We ran r2SCAN on HSE06 geometries on Ca on Al's site next to Hf on Al's site in wurtzite AlN (P63mc) (charge +1, spin 1/2, about C1 symmetry, nucleus: N with 4 Al at 1.85 to 1.90 Å, 2.78 Å from the atom with the most spin) and found that its quadrupolar coupling constant CQ for nitrogen-14 is 0.11 MHz and its N↑ − N↓ in the atom's Voronoi cell is 0.057 electrons.

When the oxygen-vacancy pair (O_N–Va_B) in boron nitride (BN) (F-43m, no. 216) (charge 0, spin 1, about C3v symmetry, nucleus: N with 4 B at 1.56 to 1.58 Å, 2.46 Å from the atom with the most spin, mean of 3 alike) is calculated with r2SCAN on HSE06 geometries, the quadrupolar coupling constant CQ for nitrogen-14 is 0.12 MHz and the N↑ − N↓ in the atom's Voronoi cell is 0.035 electrons.

We ran r2SCAN on HSE06 geometries on the iron-lithium pair (Fe_Ga–Li_i) in gallium nitride (GaN) (charge 0, spin 2, about Cs symmetry, nucleus: N with 1 Li at 1.89 Å, 3 Ga at 1.93 to 1.97 Å and 1 Fe at 2.15 Å, 2.15 Å from the atom with the most spin, mean of 2 alike) and found that its quadrupolar coupling constant CQ for nitrogen-14 is -1.07 MHz and its N↑ − N↓ in the atom's Voronoi cell is 0.062 electrons.